Calculated properties

BeO2Zn (Pmn21), -2% biaxial strain in the (001) plane
functional: PBE
remark: doubtful
E(ε) − E(0): 8.167 meV atom⁻¹